DFT results

Ga dangling bond (backed by three As) with Si in place of the Ga near the interface of Al2O3 on In0.5Ga0.5As(110), d = 1.1 Å into In0.5Ga0.5As, measured from interface 1 (Al2O3 on the upper (110) face of In0.5Ga0.5As) by HISS (remark: one site in one model; the same calculation in HSE06 missed its lab check) => defect transition level (+2/+1) above E_V of In0.5Ga0.5As 0.02 eV, defect transition level (+1/0) above E_V of In0.5Ga0.5As 0.46 eV